According to r²SCAN+U, quasi-harmonic to first order, Ca$_2$CrNbO$_6$ in P2$_1$/c has an α$_V$/3 (300 K, r2SCAN+U) of 8.0 ppm/°C, a linear expansion coefficient α averaged over 300–1000 K using r2SCAN with a Hubbard U correction of 9.4 ppm/°C, a r2SCAN+U Grüneisen parameter γ at 300 K of 1.54 and an isochoric thermal pressure coefficient γ$_V$ at 300 K from r2SCAN with a Hubbard U correction of 4.26 MPa/K.
According to r²SCAN+U, quasi-harmonic to first order, CuRhO$_2$ in P6$_3$/mmc has an α$_V$/3 (300 K, r2SCAN+U) of 4.0 ppm/°C, a linear expansion coefficient α averaged over 300–1000 K using r2SCAN with a Hubbard U correction of 5.4 ppm/°C, a r2SCAN+U Grüneisen parameter γ at 300 K of 0.76, an isochoric thermal pressure coefficient γ$_V$ at 300 K from r2SCAN with a Hubbard U correction of 2.01 MPa/K, a coefficient of linear thermal expansion (CLTE) in the a direction at 300 K calculated with r²SCAN+U of 4.3 ppm/°C and an axial thermal expansivity α$_b$ (r²SCAN+U, T = 300 K) of 4.3 ppm/°C.